Calculated properties

Calculations on MoCl5 adsorbed on a full inhibitor layer of acetic acid (bound by AcOH → C2H3O2* + ½ H2; 6.7 per nm²), less one molecule per cell, on Cu (111), bare (surface cell area 1.48 nm²) with transition-state theory on rev-vdW-DF2//r2SCAN+rVV10 (remark: not checked against measurements; it binds more strongly between the inhibitors; the adsorbed precursor is ionized, so this holds only at about one per cell; with estimated vibrations) yield an E_a(molecular desorption, 400 °C) in the Arrhenius rate law of 0.98 eV, a log10 of the first-order rate constant for molecular desorption in s⁻¹ at 250 °C of 7.3, a log10 of the first-order rate constant for molecular desorption in s⁻¹ at 400 °C of 9.5 and a log10 of the first-order rate constant for molecular desorption in s⁻¹ at 550 °C of 10.8.
Calculations on bis(ethylcyclopentadienyl)ruthenium adsorbed on a full inhibitor layer of butylphosphonic acid (bound by BuPO3H2 + OH* → PC4H10O3* + H2O; 4.7 per nm²) on amorphous Ta2O5 with 4.7 OH/nm² (surface cell area 1.27 nm²) with transition-state theory on optB88-vdW//r2SCAN+rVV10 (remark: not checked against measurements; one patch of a glass that a learned potential made; the slab has a lower form; with estimated vibrations) yield an E_a(molecular desorption, 250 °C) in the Arrhenius rate law of 0.83 eV, a log10 of the first-order rate constant for molecular desorption in s⁻¹ at 150 °C of 8.3, a log10 of the first-order rate constant for molecular desorption in s⁻¹ at 250 °C of 10.2 and a log10 of the first-order rate constant for molecular desorption in s⁻¹ at 350 °C of 11.5.
Calculations on butanethiol adsorbed on bare amorphous HfO2 (1.19 nm² cell) with transition-state theory on ωB97M-V//r2SCAN+rVV10 (remark: not checked against measurements; one patch of a glass that a learned potential made) yield an E_a(molecular desorption, 250 °C) in the Arrhenius rate law of 1.58 eV, a log10 of the first-order rate constant for molecular desorption in s⁻¹ at 150 °C of -0.5, a log10 of the first-order rate constant for molecular desorption in s⁻¹ at 250 °C of 3.1, a log10 of the first-order rate constant for molecular desorption in s⁻¹ at 350 °C of 5.5 and a log10 of the first-order rate constant for molecular desorption in s⁻¹ at 450 °C of 7.2.
Calculations on tetrakis(dimethylamido)hafnium adsorbed on a full inhibitor layer of 3-hexyne (bound by hexyne → C6H9* + ½ H2; 3.0 per nm²), less one molecule per cell, on Pt (111), bare (surface cell area 1.67 nm²) with transition-state theory on optB88-vdW//r2SCAN+rVV10 (remark: not checked against measurements; with estimated vibrations) yield an E_a(molecular desorption, 250 °C) in the Arrhenius rate law of 1.12 eV, a log10 of the first-order rate constant for molecular desorption in s⁻¹ at 150 °C of 5.7, a log10 of the first-order rate constant for molecular desorption in s⁻¹ at 250 °C of 8.3 and a log10 of the first-order rate constant for molecular desorption in s⁻¹ at 350 °C of 10.0.
With transition-state theory on optB88-vdW//r2SCAN+rVV10, we obtain for HfCl4 adsorbed on a full inhibitor layer of benzotriazole (bound by benzotriazole → C6H5N3*; 2.0 per nm²) on W (110), bare (surface cell area 1.48 nm²) (remark: not checked against measurements; with estimated vibrations) an E_a(molecular desorption, 250 °C) in the Arrhenius rate law of 1.32 eV, a log10 of the first-order rate constant for molecular desorption in s⁻¹ at 150 °C of 2.5, a log10 of the first-order rate constant for molecular desorption in s⁻¹ at 250 °C of 5.6 and a log10 of the first-order rate constant for molecular desorption in s⁻¹ at 350 °C of 7.6.
Calculations on tricarbonyl(cycloheptatriene)molybdenum adsorbed on amorphous SiO2 with 4.1 OH per nm² (1.45 nm² cell) with transition-state theory on ωB97M-V//r2SCAN+rVV10 (remark: not checked against measurements; one patch of a glass that a learned potential made; the slab has a lower form) yield an E_a(molecular desorption, 250 °C) in the Arrhenius rate law of 1.04 eV, a log10 of the first-order rate constant for molecular desorption in s⁻¹ at 150 °C of 6.7, a log10 of the first-order rate constant for molecular desorption in s⁻¹ at 250 °C of 9.1, a log10 of the first-order rate constant for molecular desorption in s⁻¹ at 350 °C of 10.7 and a log10 of the first-order rate constant for molecular desorption in s⁻¹ at 450 °C of 11.9.
Calculations on MoCl5 adsorbed on a full inhibitor layer of benzenethiol (bound by PhSH → C6H5* + S* + ½ H2; 2.0 per nm²), less one molecule per cell, on bare Mo(110) (1.54 nm² cell) with transition-state theory on rev-vdW-DF2//r2SCAN+rVV10 (remark: not checked against measurements; with estimated vibrations) yield an E_a(molecular desorption, 400 °C) in the Arrhenius rate law of 6.12 eV, a log10 of the first-order rate constant for molecular desorption in s⁻¹ at 250 °C of -40.9, a log10 of the first-order rate constant for molecular desorption in s⁻¹ at 400 °C of -27.8 and a log10 of the first-order rate constant for molecular desorption in s⁻¹ at 550 °C of -19.4.
With transition-state theory on HSE06-D3(BJ)//r2SCAN+rVV10, we obtain for hexafluoroacetylacetone (enol) adsorbed on amorphous Al2O3 with 7.2 OH/nm² (surface cell area 1.11 nm²) (remark: not checked against measurements; one patch of a glass that a learned potential made; the slab has a lower form) an E_a(molecular desorption, 250 °C) in the Arrhenius rate law of 1.13 eV, a log10 of the first-order rate constant for molecular desorption in s⁻¹ at 150 °C of 5.5, a log10 of the first-order rate constant for molecular desorption in s⁻¹ at 250 °C of 8.1, a log10 of the first-order rate constant for molecular desorption in s⁻¹ at 350 °C of 9.9 and a log10 of the first-order rate constant for molecular desorption in s⁻¹ at 450 °C of 11.1.
With transition-state theory on HSE06-D3(BJ)//r2SCAN+rVV10, we obtain for Si2H6 adsorbed on a-Si3N4 with 4.3 NH2/nm² and 4.3 NH/nm² (surface cell area 1.16 nm²) (remark: not checked against measurements; one patch of a glass that a learned potential made; the slab has a lower form) an E_a(molecular desorption, 250 °C) in the Arrhenius rate law of 0.54 eV, a log10 of the first-order rate constant for molecular desorption in s⁻¹ at 150 °C of 9.4, a log10 of the first-order rate constant for molecular desorption in s⁻¹ at 250 °C of 10.7, a log10 of the first-order rate constant for molecular desorption in s⁻¹ at 350 °C of 11.5 and a log10 of the first-order rate constant for molecular desorption in s⁻¹ at 450 °C of 12.1.
With transition-state theory on optB88-vdW//r2SCAN+rVV10, we obtain for (cyclopentadienyl)tris(dimethylamido)hafnium adsorbed on a full inhibitor layer of benzenethiol (bound by PhSH → C6H5* + S* + ½ H2; 1.9 per nm²) on bare Ru(0001) (1.57 nm² cell) (remark: not checked against measurements; with estimated vibrations) an E_a(molecular desorption, 250 °C) in the Arrhenius rate law of 0.95 eV, a log10 of the first-order rate constant for molecular desorption in s⁻¹ at 150 °C of 7.7, a log10 of the first-order rate constant for molecular desorption in s⁻¹ at 250 °C of 9.9 and a log10 of the first-order rate constant for molecular desorption in s⁻¹ at 350 °C of 11.4.
Calculations on H2 adsorbed on Si(100)-(2×1), with one H on each dimer atom, carrying the product of Si-H* + RuCpEt(CO)2 → Si-RuEt(CO)2* + CpH (surface cell area 1.18 nm²) with transition-state theory on rev-vdW-DF2//r2SCAN+rVV10 (remark: not checked against measurements; includes a rearrangement of the surface) yield an E_a(molecular desorption, 250 °C) in the Arrhenius rate law of 0.63 eV, a log10 of the first-order rate constant for molecular desorption in s⁻¹ at 150 °C of 7.9, a log10 of the first-order rate constant for molecular desorption in s⁻¹ at 250 °C of 9.3, a log10 of the first-order rate constant for molecular desorption in s⁻¹ at 350 °C of 10.3 and a log10 of the first-order rate constant for molecular desorption in s⁻¹ at 450 °C of 11.0.
With transition-state theory on optB88-vdW//r2SCAN+rVV10, we obtain for (ethylcyclopentadienyl)(pyrrolyl)ruthenium adsorbed on NH2/NH3-terminated AlN(0001), with NH2 on 3/4 and NH3 on 1/4 of the topmost Al atoms (surface cell area 1.00 nm²) (remark: not checked against measurements; the polar slab has an unscreened field) an E_a(molecular desorption, 250 °C) in the Arrhenius rate law of 0.85 eV, a log10 of the first-order rate constant for molecular desorption in s⁻¹ at 150 °C of 7.6, a log10 of the first-order rate constant for molecular desorption in s⁻¹ at 250 °C of 9.6, a log10 of the first-order rate constant for molecular desorption in s⁻¹ at 350 °C of 10.9 and a log10 of the first-order rate constant for molecular desorption in s⁻¹ at 450 °C of 11.8.
With transition-state theory on optB88-vdW//r2SCAN+rVV10, we obtain for MoCl5 adsorbed on a full inhibitor layer of bis(dimethylamino)dimethylsilane (bound by SiMe2(NMe2)2 + H* → SiC4H12N* + C2H7N; 1.4 per nm²), less one molecule per cell, on Cu2O(100) model of the Cu native oxide, with 5.6 bridging OH sites per nm² (surface cell area 1.43 nm²) (remark: not checked against measurements; with estimated vibrations) an E_a(molecular desorption, 400 °C) in the Arrhenius rate law of 2.47 eV, a log10 of the first-order rate constant for molecular desorption in s⁻¹ at 250 °C of -6.9, a log10 of the first-order rate constant for molecular desorption in s⁻¹ at 400 °C of -1.6 and a log10 of the first-order rate constant for molecular desorption in s⁻¹ at 550 °C of 1.8.
With transition-state theory on ωB97M-V//r2SCAN+rVV10, we obtain for MoOCl4 adsorbed on W native oxide, modeled as a-WO3 with 4.1 OH/nm² (surface cell area 1.46 nm²) (remark: not checked against measurements; one patch of a glass that a learned potential made) an E_a(molecular desorption, 250 °C) in the Arrhenius rate law of 0.93 eV, a log10 of the first-order rate constant for molecular desorption in s⁻¹ at 150 °C of 6.0, a log10 of the first-order rate constant for molecular desorption in s⁻¹ at 250 °C of 8.1, a log10 of the first-order rate constant for molecular desorption in s⁻¹ at 350 °C of 9.6 and a log10 of the first-order rate constant for molecular desorption in s⁻¹ at 450 °C of 10.6.
Calculations on MoOF4 adsorbed on a full inhibitor layer of acetylacetone (enol) (bound by Hacac → C5H7O2* + ½ H2; 3.4 per nm²), less one molecule per cell, on pristine (100) surface of TiN (surface cell area 1.78 nm²) with transition-state theory on r2SCAN+rVV10 (remark: not checked against measurements; its electronic state is in doubt; with estimated vibrations) yield an E_a(molecular desorption, 400 °C) in the Arrhenius rate law of 3.58 eV, a log10 A (s⁻¹), molecular desorption, 400 °C of 18.4, a log10 of the first-order rate constant for molecular desorption in s⁻¹ at 250 °C of -16.1, a log10 of the first-order rate constant for molecular desorption in s⁻¹ at 400 °C of -8.4 and a log10 of the first-order rate constant for molecular desorption in s⁻¹ at 550 °C of -3.5.
With transition-state theory on rev-vdW-DF2//r2SCAN+rVV10, we obtain for MoCl5 adsorbed on a full inhibitor layer of acetylacetone (enol) (bound by Hacac + OH* → C5H7O2* + H2O; 2.0 per nm²), less one molecule per cell, on amorphous TiO2 with 4.1 OH/nm² (surface cell area 1.46 nm²) (remark: not checked against measurements; one patch of a glass that a learned potential made; with estimated vibrations) an E_a(molecular desorption, 400 °C) in the Arrhenius rate law of 0.97 eV, a log10 of the first-order rate constant for molecular desorption in s⁻¹ at 250 °C of 7.9, a log10 of the first-order rate constant for molecular desorption in s⁻¹ at 400 °C of 10.0 and a log10 of the first-order rate constant for molecular desorption in s⁻¹ at 550 °C of 11.3.
With transition-state theory on rev-vdW-DF2//r2SCAN+rVV10, we obtain for acetic acid adsorbed on amorphous MoO3 with 4.1 OH/nm² (model of the native oxide on Mo) (surface cell area 1.46 nm²) (remark: not checked against measurements; one patch of a glass that a learned potential made) an E_a(molecular desorption, 250 °C) in the Arrhenius rate law of 0.94 eV, a log10 of the first-order rate constant for molecular desorption in s⁻¹ at 150 °C of 6.3, a log10 of the first-order rate constant for molecular desorption in s⁻¹ at 250 °C of 8.5, a log10 of the first-order rate constant for molecular desorption in s⁻¹ at 350 °C of 9.9 and a log10 of the first-order rate constant for molecular desorption in s⁻¹ at 450 °C of 10.9.